Computed values

[r2SCAN+rVV10//rev-vdW-DF2] *CH3C(C)CC(CH)CH2 + *O → *CH2C(C)CC(CH)CH2 + *OH on Ru(10-15) (remark: the same calculation in rev-vdW-DF2 missed its lab check): activation energy Ea (reference: reactants adsorbed separately) = 1.08 eV
[RPBE//rev-vdW-DF2] *MoOCl4 + *B → *MoOCl3 + *BCl on Mo(110) (remark: the barrier may be far too high, as the path may not begin at the reactant's lowest pose): activation energy Ea (reference: reactants adsorbed separately) = 0.68 eV